When Ga₄GeRu₅ (P4/mmm) is calculated with r2SCAN meta-GGA, the minimum ruthenium–germanium bond distance d_min is 2.57 Å and the minimum ruthenium–gallium bond distance d_min is 2.58 Å.
When Ba2Sr6RhPt (Fm-3m) is calculated with r2SCAN meta-GGA, the minimum strontium–rhodium bond distance d_min is 3.02 Å, the minimum strontium–platinum bond distance d_min is 3.06 Å and the minimum barium–strontium bond distance d_min is 4.30 Å.
When Br₆CaKNp (P3̄1c) is calculated with r2SCAN+U, the minimum calcium–bromine bond distance d_min is 2.90 Å, the minimum neptunium–bromine bond distance d_min is 2.92 Å and the minimum potassium–bromine bond distance d_min is 3.31 Å.
We ran r2SCAN meta-GGA on Rb2AgCl2F2 (I4/mmm) and found that its minimum silver–fluorine bond distance d_min is 2.30 Å, its minimum silver–chlorine bond distance d_min is 2.48 Å and its minimum rubidium–fluorine bond distance d_min is 2.97 Å.
We ran r2SCAN+rVV10 on AuLa₄PTe₂ (P2/m) and found that its minimum lanthanum–phosphorus bond distance d_min is 3.00 Å, its minimum lanthanum–gold bond distance d_min is 3.06 Å and its minimum lanthanum–tellurium bond distance d_min is 3.21 Å.
When CaSiSr (Pnma) is calculated with r2SCAN meta-GGA, the minimum calcium–silicon bond distance d_min is 3.04 Å and the minimum strontium–silicon bond distance d_min is 3.27 Å.
We ran r2SCAN meta-GGA on VFeRh14 (P4/mmm) and found that its minimum vanadium–rhodium bond distance d_min is 2.65 Å, its minimum iron–rhodium bond distance d_min is 2.66 Å and its first-neighbor distance r(Rh–Rh) is 2.66 Å.
When K2LaAcO4 (P2/m) is calculated with r2SCAN meta-GGA, the minimum lanthanum–oxygen bond distance d_min is 2.47 Å, the minimum actinium–oxygen bond distance d_min is 2.53 Å and the minimum potassium–oxygen bond distance d_min is 2.87 Å.
When UHfTe4 (P2/m) is calculated with r2SCAN+rVV10, the minimum hafnium–tellurium bond distance d_min is 2.89 Å and the minimum uranium–tellurium bond distance d_min is 3.04 Å.
We ran r2SCAN meta-GGA on GaMg₂Sc (P4/mmm) and found that its first-neighbor distance r(Mg–Mg) is 2.96 Å and its minimum scandium–gallium bond distance d_min is 2.96 Å.
We ran r2SCAN meta-GGA on TlBa2InO5 (Ima2) and found that its minimum thallium–oxygen bond distance d_min is 2.11 Å, its minimum indium–oxygen bond distance d_min is 2.13 Å and its minimum barium–oxygen bond distance d_min is 2.62 Å.
When K₃O₆PdSc₂ (C2/m) is calculated with r2SCAN meta-GGA, the minimum palladium–oxygen bond distance d_min is 2.10 Å, the minimum scandium–oxygen bond distance d_min is 2.10 Å and the minimum potassium–oxygen bond distance d_min is 2.57 Å.
When CuMg₃₀O₃₂Ti (P4/mmm) is calculated with r2SCAN+U, the minimum titanium–oxygen bond distance d_min is 1.95 Å, the minimum magnesium–oxygen bond distance d_min is 2.01 Å and the minimum copper–oxygen bond distance d_min is 2.20 Å.
We ran r2SCAN meta-GGA on GeOsSiY (P2₁/m) and found that its minimum osmium–silicon bond distance d_min is 2.34 Å, its minimum osmium–germanium bond distance d_min is 2.40 Å and its minimum yttrium–silicon bond distance d_min is 2.90 Å.
When Cs₁₀SeTe₄ (I4/m) is calculated with r2SCAN+rVV10, the minimum cesium–selenium bond distance d_min is 3.67 Å and the minimum cesium–tellurium bond distance d_min is 3.81 Å.
We ran r2SCAN+rVV10 on Ac₃LaS₆ (R3̄) and found that its minimum lanthanum–sulfur bond distance d_min is 2.84 Å and its minimum actinium–sulfur bond distance d_min is 2.94 Å.